First-principles data

r2SCAN+rVV10 gives polar orthorhombic (Pca21) ZrO2 with Lu on 12.5% of the cation sites and Nb on 12.5% of the cation sites (stress-free, one quasi-random Zr24Lu4Nb4O64 cell, single domain, axis 1 the long one and 3 along the polarization as counted from fluorite) a clamped-ion piezoelectric constant e33 of 0.66 C/m², an internal-strain term of e33 of -2.43 C/m² and an elastic stiffness coefficient C33, clamped-ion contribution of 419 GPa. r2SCAN ΔSCF on r2SCAN+rVV10 geometries gives an O atom (in C2H4O2; bonded to H and C; donating an H bond to O) of reacted acetic acid (turned into C3H7O2 (with CH3 from the slab, on Si)) on SiO₂ (amorphous, Si-CH₃ coverage 4.1 nm⁻²) (at a coverage of 0.69/nm²) (remark: its lab check passed, but had no case like this; one small patch, and a learned potential made the glass; other products may be lower) a BE(O 1s) relative to E_vac of the surface prior to adsorption (single-line experimental calibration) of 537.21 eV, a binding energy offset of the oxygen 1s photoemission peak from the substrate's own peak of -0.13 eV, an initial-state contribution to the O 1s core-level shift relative to the substrate peak of -0.43 eV and a final-state (screening) contribution to the O 1s binding energy shift from the substrate line of 0.30 eV. HISS predicts that F on O's site in amorphous In-Ga-Zn oxide (In:Ga:Zn = 10:1:1) (at an O site originally bonded to In at 2.01 Å, In at 2.12 Å, In at 2.14 Å) (remark: a learned potential made the glass; not checked against measurements; one site in one model) has a transition level ε(+/−) measured down from the CBM of -0.53 eV. r2SCAN molecular dynamics predicts that the recoil ejection of SiF2 from the surface of (100) silicon substrate, originally bare with buckled dimers in a p(2×2) pattern, that has taken up 8.5 × 10¹⁴ F atoms cm⁻² (5.12 eV center-of-mass recoil of SiF₂ along the outward normal, with its Si atom 1.49 Å below the highest atom and 2 Si-Si bonds to the substrate, cell area 1.18 nm², T = 0 K, one trajectory) (remark: may be off, as the trajectory didn't conserve energy well) has a net potential-energy increase ΔEp after 543.79 fs of 4.62 eV. DFT (r2SCAN) gives W on Ga's site in GaAl7N8 (space group Cm) (an ordered alloy) a minimum W–N interatomic distance in charge state +3 of 1.88 Å, a Δr(W) from the lattice site, q = +3 of 0.04 Å, a minimum W–N interatomic distance in charge state +2 of 1.92 Å, a Δr(W) from the lattice site, q = +2 of 0.10 Å, a minimum W–N interatomic distance in charge state +1 of 1.98 Å and a Δr(W) from the lattice site, q = +1 of 0.18 Å. r2SCAN-D4/SMD//B3LYP-D4 gives the aqueous reaction H2O + Si(OH)3(OHfF3) → Si(OH)4 + HfF3(OH) (undissociated molecules at 1 mol/L in pure water, no explicit solvent) (remark: checked against only a few measurements) a Gibbs free energy of reaction at 25 °C of 2.8 kJ mol⁻¹. transition-state theory on r2SCAN+rVV10 predicts that the reaction O-H* + MoO2Cl2 → O-MoO2Cl* + HCl at a full inhibitor layer of pyridine (bound by pyridine → pyridine*; 0.9 per nm²) on amorphous Al2O3 with 7.2 OH per nm² (1.11 nm² cell, gas at 10 Pa) (remark: not checked against measurements; one patch of a glass that a learned potential made; the slab has a lower form; with estimated vibrations) has an Arrhenius activation energy for reaction from the adsorbed state (400 °C) of 0.83 eV, a log10 of the attempt frequency for reaction from the adsorbed state in s⁻¹ at 400 °C of 13.2, a lg(k/s⁻¹) for the reaction starting from the adsorbed state, 400 °C of 7.0 and a log10 of the reaction probability per surface collision at 400 °C of 0.0. ωB97M-V//ωB97X-D3(BJ) gives the gas-phase dissociation TiF3(NMe2) → TiF3 + NMe2 (remark: not checked against measurements) a bond strength (BDE, 0 K) of 3.01 eV. DFT (r2SCAN) predicts that V_O near the a-HfO₂/a-SiO₂ interface, model 2 (1.2 Å into the amorphous SiO2 from interface 1, total charge 0, reaction: Si-Si + a free H atom → Si• + H-Si, or a bridge of H) (remark: one path at one site in one model; only H's modes are counted; not checked against measurements) has a ΔZPE of the forward barrier for H of 0.016 eV, a zero-point energy correction to the forward activation energy, with deuterium of 0.012 eV, a ΔE_ZPE,rev (H) of -0.189 eV, a zero-point correction to the reverse barrier with deuterium of -0.134 eV, a ZPE correction to the reaction energy (H) of 0.206 eV and a zero-point energy contribution to ΔE of reaction, with deuterium of 0.145 eV. r2SCAN with HSE06 band edges predicts that La substituting for Si in zinc-blende GeSi (remark: not converged with the cell's size; a charge may not be stable; unreliable, as a larger cell changes the relaxation energy greatly; this method missed its lab check on levels) has a mean energy of the phonons coupled to hole capture by a centre of charge -1 of 19 meV. HSE06-D3//r2SCAN+rVV10 predicts that AlN(0001) with OH on three of every four top Al atoms and H₂O on the fourth, with adsorbed TiCl₄ (undissociated, 1.00 molecules/nm²) (remark: not checked against measurements; the slab has an unscreened polarization field; the surface is metastable, as it has a lower form; a bond of the surface opens) has an adsorption energy (negative if bound) of -0.64 eV. rev-vdW-DF2 gives AlH(N(CH3)3) adsorbed on Ru(0001) a q_Bader(ads) of 1.33 e, an adsorption-induced work function change at a coverage of one adsorbate per 1.02 nm² of -2.25 eV and an upper end of the adsorbate's harmonic vibrational spectrum of 3042 cm^-1. transition-state theory with Eckart tunneling on PW6B95-D3(BJ)//ωB97X-D3(BJ) predicts that the gas-phase protolysis SiHCl3 + H2O2 → SiHCl2OOH + HCl (remark: the same calculation in ωB97M-V missed its lab check on rates) has a log10 of the bimolecular rate constant in cm³/(molecule·s) at 100 °C (high-pressure limit) of -26.0, a log10 of the bimolecular rate constant in cm³/(molecule·s) at 200 °C (high-pressure limit) of -23.5, a log10 of the bimolecular rate constant in cm³/(molecule·s) at 300 °C (high-pressure limit) of -21.8 and a log10 of the bimolecular rate constant in cm³/(molecule·s) at 400 °C (high-pressure limit) of -20.6. transition-state theory on rev-vdW-DF2//r2SCAN+rVV10 gives the reaction MoCl5 → MoCl4* + Cl* at a full inhibitor layer of benzenethiol (bound by PhSH → C6H5* + S* + ½ H2; 2.0 per nm²), less one molecule per cell, on clean molybdenum (110) surface (1.54 nm² surface unit cell, gas-phase pressure of 10 Pa) (remark: not checked against measurements; from a constrained structure, not a true saddle; with estimated vibrations) an Arrhenius activation energy for reaction from the adsorbed state (400 °C) of 0.04 eV, a lg(k/s⁻¹) for the reaction starting from the adsorbed state, 400 °C of 12.9 and a log10 of the forward rate per site in s⁻¹ at 400 °C, ignoring the reverse reaction of 4.1. PBEsol + Boltzmann transport gives FeB-type HfSi (space group No. 62) (remark: the same calculation in r2SCAN missed its lab check) a phonon-limited electrical resistivity along a at 673 K of 45.1 micro-ohm cm, a b-axis phonon-limited resistivity at 673 K of 44.0 micro-ohm cm, a c-axis phonon-limited resistivity at 673 K of 43.0 micro-ohm cm and an orientationally averaged phonon-limited resistivity at 673 K of 44.0 micro-ohm cm. rev-vdW-DF2 gives CH₃CH₂CH₂ adsorbed on the silicon-terminated (021) face of the C49 polymorph of TiSi₂ (a axis shortest, b axis longest) a shortest adsorbate-to-substrate C–Si bond distance of 1.92 Å, a shortest adsorbate-to-substrate H–Ti bond distance of 2.11 Å and a d_C–C of the adsorbed species of 1.53 Å.